Simulation summary

According to r2SCAN+rVV10, LaLu2Ga2 (I4/mmm) has a DOS near E_F (about ±0.2 eV) of 0.520 states/eV per atom.